Simulation summary

Calculations on an O atom (neighbours Ga at 1.86 Å (which has 4 O), Ga at 1.87 Å (3 O), Ga at 1.94 Å (4 O); 3.0 Å from the defect) at an O vacancy (charge +1; the missing O was bonded to 1 Ga and 2 Zn; nearest metals Ga at 1.8 Å, Zn at 2.6 Å, Zn at 2.8 Å, In at 3.0 Å and Ga at 3.7 Å) in low-density a-InGaZnO4 (ρ = 4.75 g/cm³) with LAK on r2SCAN geometries (remark: a learned potential made the glass; this form is never the stable one in HSE06) yield a s-orbital spin population in the atom's PAW sphere of 0.005 electrons and an atomic p spin population (PAW sphere) of 0.059 electrons.